Calculated properties

r²SCAN gives Sr2PtZnGa2 (Cm, #8) (nonmagnetic calculation) a volumetric mass density of 6.73 g/cc, an E_coh per atom of 3.36 eV per atom and a DOS at EF of 0.597 per eV per atom.
r²SCAN gives Mg4TeSe3 (R3m) a volumetric mass density of 3.42 g/cc, an energy relative to competing phases of 24 meV per atom and an E_coh per atom of 3.43 eV per atom.
r²SCAN gives Ba4HfO6 (R-3c, #167) a volumetric mass density of 6.80 g/cc, an energy relative to competing phases of 58 meV per atom and an E_coh per atom of 5.99 eV per atom.
r²SCAN+rVV10 gives AlGe2Sb (I-42d, #122) a volumetric mass density of 4.67 g/cc, an energy relative to competing phases of 149 meV per atom and an E_coh per atom of 3.64 eV per atom.
r²SCAN gives NaAg6Al6 (Immm) a volumetric mass density of 6.08 g/cc, an energy relative to competing phases of 26 meV per atom, an E_coh per atom of 3.11 eV per atom and a DOS at EF of 0.29 per eV per atom.
r²SCAN predicts that filled skutterudite YFe4P12 has a volumetric mass density of 4.87 g/cc, an energy relative to competing phases of 31 meV per atom, an E_coh per atom of 4.27 eV per atom and a DOS at EF of 0.37 per eV per atom.
r²SCAN+rVV10 gives YTeBr (Pmmn, #59) a volumetric mass density of 4.74 g/cc, an energy relative to competing phases of 17 meV per atom and an E_coh per atom of 4.64 eV per atom.
r²SCAN+U predicts that Mn2GeO4 (Fd-3m, #227) has a volumetric mass density of 5.22 g/cc and an energy relative to competing phases of 6 meV per atom. In the lab, Mn2GeO4 (δ, Sr2PbO4 type, Pbam) shows a density of 5.69 g/cm³ (powder, X-ray density).